Computed values

Calculations on Ag9Pt [P4/mmm] with HSE06 yield a formation energy from the elements of 0.00 eV/atom.